Computed values

SmHg2 [P6/mmm] by r²SCAN -> formation energy -0.54 eV per atom
CsCuWSe4 [P4/n] by r2SCAN+rVV10 -> formation energy -0.73 eV per atom
NiVO4 [C2/c] by r²SCAN -> formation energy -1.86 eV per atom
Hf3In [Pm-3n] by r²SCAN -> formation energy -0.15 eV per atom
Be2MnO3 [Cc] by r²SCAN -> formation energy -2.52 eV per atom
SrFe4Sb12 [Im-3] by r²SCAN -> formation energy -0.10 eV per atom
MnOsP [P-6] by r²SCAN -> formation energy -0.43 eV per atom
Li3ScS3 [P6_3mc] by r²SCAN -> formation energy -1.71 eV per atom
SrMg4PbSb2 [R-3m] by r²SCAN -> formation energy -0.65 eV per atom
Zr2Ir [Pnma] by r²SCAN -> formation energy -0.77 eV per atom
Hf3Se2S4 [P3m1] by r2SCAN+rVV10 -> formation energy -1.72 eV per atom
Be3As2 [I-42d] by BEEF-vdW -> formation energy -0.05 eV per atom
V3CoB2 [Amm2] by r²SCAN -> formation energy -0.63 eV per atom
CsSnF3 [R3m] by HSE06+D3 -> formation energy -2.58 eV per atom
PaOF2 [P6_3/mmc] by r²SCAN -> formation energy -3.98 eV per atom
Cs2InAsTe [Ima2] by r²SCAN -> formation energy -0.85 eV per atom
scheelite-type rubidium perrhenate by r²SCAN -> formation energy -2.05 eV per atom [measured: formation enthalpy -1.9051 eV/atom (298 K)]
ordered Ba0.5Ca0.5Bi [Imm2] by r²SCAN -> formation energy -0.93 eV per atom
lithium metagermanate [Aem2] by r²SCAN -> formation energy -2.10 eV per atom
PbMnTc2O6 [P4_2mc] by r2SCAN+U -> formation energy -1.70 eV per atom
LaPtAl2Ge [I4mm] by GGA-PBE -> formation energy -0.96 eV per atom
Cs5GdS4 [I222] by GGA-PBE -> formation energy -1.30 eV per atom
K2Be3Se4 [C222] by GGA-PBE -> formation energy -0.93 eV per atom
Ca4Cu3Zn5 [Pm] by r²SCAN -> formation energy -0.23 eV per atom